Calculated properties

Task: estimate the LAK on r²SCAN geometries result for an In atom (neighbours O at 2.11, 2.12, 2.16, 2.18, 2.30 and 2.41 Å; nearest metal Ga at 3.00 Å; 2.46 Å from the defect) at interstitial H (charge +1; as a hydroxyl; nearest metals Zn at 2.3 Å, Zn at 2.5 Å, In at 2.5 Å, In at 2.6 Å and In at 2.8 Å) in InGaZnO4 with an amorphous structure (remark: such values missed their lab check, which had only other elements; a learned potential made the glass).
Answer: quadrupole coupling constant C_Q of ¹¹⁵In -204 MHz and EFG asymmetry parameter η 0.33